{"formula": "Cl adatom on Rh(111) precovered with 4.0 Cl atoms per nm²", "case": "slab cell with a surface area of 1.01 nm²", "xc": "rev-vdW-DF2", "remark": "this method missed its lab check on clean surfaces", "ΔE_ads (negative for stable adsorption) [eV]": -3.26, "shift in adsorption energy vs. the clean surface (positive if weaker) [eV]": 0.34}
{"formula": "C11b Ti2Pd", "case": "DFT-r2SCAN optimised crystal structure", "xc": "r²SCAN + Boltzmann transport with a constant mean free path", "remark": "not checked against measurements", "three-axis average of the transverse orbital MR at a field-mean free path product of 100 T nm [%]": 0.50, "three-axis average of the transverse orbital MR at a field-mean free path product of 1000 T nm [%]": 19, "orbital LMR at B × MFP = 100 T nm (mean of three axes) [%]": 0.30, "orbital LMR at B × MFP = 1000 T nm (mean of three axes) [%]": 11}
{"formula": "amorphous SiO2 between W(110) electrodes with 1.8 more O per nm²", "case": "Si atom (bonded to 2 O at 1.62 to 1.76 Å and 2 W at 2.36 to 2.85 Å; 1.9 Å into the amorphous SiO2 from the electrode's outer plane) in a stack", "xc": "r²SCAN ΔSCF", "remark": "atoms' shifts narrowly missed their lab check; one small model of the interface; the stack has a lower, rebuilt form; the shift's zero is unsure by a few tenths of an eV; the frozen core made Si's shifts 12% too large in test molecules", "core-level shift (CLS) of Si 2p from its mean binding energy in amorphous SiO2 between 3 and 5.5 Å from the metal [eV]": -2.58}
{"formula": "amorphous form of InGaZnO4", "case": "Ga atom (bonded to 5 O; 3.96 Å from the defect) at an O vacancy holding one H (charge -1; as H on metal; the missing O was bonded to 1 In, 1 Ga and 1 Zn; nearest metals Ga at 1.4 Å, In at 1.7 Å, Zn at 2.2 Å, Zn at 3.3 Å and In at 3.5 Å)", "xc": "LAK on r²SCAN geometries", "remark": "such values missed their lab check; a learned potential made the glass; metals trap two of the electrons, and in HSE06 such forms are almost never as stable as charge +1", "C_Q(⁷¹Ga) [MHz]": -9.9}
{"formula": "layered hexagonal AlN doped with 16.7 cat% B, held flat", "case": "wz (0001) in-plane lattice, ε∥ = +1%, 1 SQS, Al40B8N48", "xc": "DFT (r2SCAN)", "remark": "not checked against measurements", "relative energy (wurtzite film = 0) [meV per formula unit]": 324.3}
{"formula": "gas-phase dissociative electron attachment e⁻ + SnH(NMe2) → SnH⁻ + NMe2", "xc": "CCSD(T)//ωB97X-D3(BJ)", "remark": "not checked against measurements", "thermochemical threshold at 0 K [eV]": 1.61}
{"formula": "polar orthorhombic (Pca21) ZrO2 with Se on 6.25% of the anion sites", "case": "Zr32O60Se4 supercell, cell shape and volume relaxed to zero stress", "xc": "r²SCAN+rVV10", "mass density [g cm⁻³]": 6.123, "ω_eff of the polar phonons [cm⁻¹]": 278}
{"formula": "the gas-phase dissociation IrI(CO)⁺ → IrI⁺ + CO", "xc": "ωB97M-V//ωB97X-D3(BJ)", "remark": "not checked against measurements", "0 K dissociation energy [eV]": 2.12}